Calculated properties

HZO (HfZrO₄) (space group Pc, no. 7), complex formed by a F dopant on an O site and a Sc dopant on a Hf site (F_O–Sc_Hf), polar orthorhombic phase, Hf and Zr in alternate (001) planes, charge -1, spin 1/2, on the O site with 2 Hf and 1 Zr at a mean 2.11 Å, about C1 symmetry, nucleus: Sc with 6 O at 2.11 to 2.34 Å and 1 F at 2.13 Å, part of the defect, 3.97 Å from the atom with the most spin / DFT-HSE06 (remark: transition-metal guests' couplings missed their lab check) / principal ⁴⁵Sc hyperfine value (smallest in size) 0.20 MHz / principal ⁴⁵Sc hyperfine value (middle in size) 0.51 MHz / principal ⁴⁵Sc hyperfine value (largest in size) 1.16 MHz / core-polarization part of the isotropic ⁴⁵Sc hyperfine coupling -0.27 MHz